{"formula": "Zr2Ti2GaC3", "sg": "P63/mmc, hexagonal", "xc": "r2SCAN", "imaginary dielectric function ε_2 (interband only) at 3 eV": 12, "imaginary dielectric function ε_2 (interband only) at 5 eV": 11}
{"formula": "Pd3Te2", "sg": "Ibam", "xc": "r2SCAN", "imaginary dielectric function ε_2 (interband only) at 3 eV": 9.3, "imaginary dielectric function ε_2 (interband only) at 5 eV": 5.9}
{"formula": "SrIrSi", "sg": "Cmce, orthorhombic", "xc": "r2SCAN", "imaginary dielectric function ε_2 (interband only) at 0.5 eV": 23, "imaginary dielectric function ε_2 (interband only) at 0.75 eV": 34, "imaginary dielectric function ε_2 (interband only) at 1 eV": 21, "imaginary dielectric function ε_2 (interband only) at 1.25 eV": 14, "imaginary dielectric function ε_2 (interband only) at 1.5 eV": 13, "imaginary dielectric function ε_2 (interband only) at 2 eV": 8.1}
{"formula": "Ba2RhAg", "sg": "P21/m", "xc": "r2SCAN", "imaginary dielectric function ε_2 (interband only) at 3 eV": 11, "imaginary dielectric function ε_2 (interband only) at 5 eV": 3.1}
{"formula": "Mo6GaAl", "sg": "Pm-3", "xc": "r2SCAN", "imaginary dielectric function ε_2 (interband only) at 3 eV": 26, "imaginary dielectric function ε_2 (interband only) at 5 eV": 12}
{"formula": "RuRhGaGe", "sg": "F-43m, cubic", "xc": "r2SCAN", "imaginary dielectric function ε_2 (interband only) at 0.5 eV": 97, "imaginary dielectric function ε_2 (interband only) at 0.75 eV": 45, "imaginary dielectric function ε_2 (interband only) at 1 eV": 35, "imaginary dielectric function ε_2 (interband only) at 1.25 eV": 27, "imaginary dielectric function ε_2 (interband only) at 1.5 eV": 22, "imaginary dielectric function ε_2 (interband only) at 2 eV": 18}
{"formula": "VW8", "sg": "I4/mmm, tetragonal", "xc": "r2SCAN", "imaginary dielectric function ε_2 (interband only) at 3 eV": 21, "imaginary dielectric function ε_2 (interband only) at 5 eV": 22}
{"formula": "BaPd12B6", "sg": "R-3m", "xc": "r2SCAN", "imaginary dielectric function ε_2 (interband only) at 3 eV": 11, "imaginary dielectric function ε_2 (interband only) at 5 eV": 6.2}
{"formula": "Ti2MoNi", "sg": "P4/mmm, tetragonal", "xc": "r2SCAN", "imaginary dielectric function ε_2 (interband only) at 0.5 eV": 83, "imaginary dielectric function ε_2 (interband only) at 0.75 eV": 64, "imaginary dielectric function ε_2 (interband only) at 1 eV": 46, "imaginary dielectric function ε_2 (interband only) at 1.25 eV": 33, "imaginary dielectric function ε_2 (interband only) at 1.5 eV": 29, "imaginary dielectric function ε_2 (interband only) at 2 eV": 35}
{"formula": "YPd6As4", "sg": "P-6m2, hexagonal", "xc": "r2SCAN", "imaginary dielectric function ε_2 (interband only) at 0.5 eV": 87, "imaginary dielectric function ε_2 (interband only) at 0.75 eV": 59, "imaginary dielectric function ε_2 (interband only) at 1 eV": 45, "imaginary dielectric function ε_2 (interband only) at 1.25 eV": 28, "imaginary dielectric function ε_2 (interband only) at 1.5 eV": 18, "imaginary dielectric function ε_2 (interband only) at 2 eV": 13}
{"formula": "ZnGaAl2", "sg": "P63/mmc", "xc": "r2SCAN", "imaginary dielectric function ε_2 (interband only) at 0.5 eV": 152, "imaginary dielectric function ε_2 (interband only) at 0.75 eV": 218, "imaginary dielectric function ε_2 (interband only) at 1 eV": 113, "imaginary dielectric function ε_2 (interband only) at 1.25 eV": 88, "imaginary dielectric function ε_2 (interband only) at 1.5 eV": 47, "imaginary dielectric function ε_2 (interband only) at 2 eV": 24}
{"formula": "MgAgAl3", "sg": "P-1, triclinic", "xc": "r2SCAN", "imaginary dielectric function ε_2 (interband only) at 0.5 eV": 153, "imaginary dielectric function ε_2 (interband only) at 0.75 eV": 98, "imaginary dielectric function ε_2 (interband only) at 1 eV": 68, "imaginary dielectric function ε_2 (interband only) at 1.25 eV": 55, "imaginary dielectric function ε_2 (interband only) at 1.5 eV": 43, "imaginary dielectric function ε_2 (interband only) at 2 eV": 27}
{"formula": "Ba2PaZrO6", "sg": "P4/mmm", "xc": "r2SCAN", "imaginary dielectric function ε_2 (interband only) at 0.5 eV": 2.0, "imaginary dielectric function ε_2 (interband only) at 0.75 eV": 0.68, "imaginary dielectric function ε_2 (interband only) at 1 eV": 0.45, "imaginary dielectric function ε_2 (interband only) at 1.25 eV": 0.37, "imaginary dielectric function ε_2 (interband only) at 1.5 eV": 0.29, "imaginary dielectric function ε_2 (interband only) at 2 eV": 0.22}
{"formula": "Sr2CuAl2", "sg": "Immm", "xc": "r2SCAN", "imaginary dielectric function ε_2 (interband only) at 0.5 eV": 30, "imaginary dielectric function ε_2 (interband only) at 0.75 eV": 37, "imaginary dielectric function ε_2 (interband only) at 1 eV": 31, "imaginary dielectric function ε_2 (interband only) at 1.25 eV": 25, "imaginary dielectric function ε_2 (interband only) at 1.5 eV": 19, "imaginary dielectric function ε_2 (interband only) at 2 eV": 11}
{"formula": "Y2InN", "sg": "P63/mmc, hexagonal", "xc": "r2SCAN", "imaginary dielectric function ε_2 (interband only) at 3 eV": 6.0, "imaginary dielectric function ε_2 (interband only) at 5 eV": 6.0}
{"formula": "Sr2C2At", "sg": "C2/c, monoclinic", "xc": "r2SCAN+rVV10", "imaginary dielectric function ε_2 (interband only) at 0.5 eV": 2.3, "imaginary dielectric function ε_2 (interband only) at 0.75 eV": 8.0, "imaginary dielectric function ε_2 (interband only) at 1 eV": 3.8, "imaginary dielectric function ε_2 (interband only) at 1.25 eV": 2.6, "imaginary dielectric function ε_2 (interband only) at 1.5 eV": 2.0, "imaginary dielectric function ε_2 (interband only) at 2 eV": 2.7}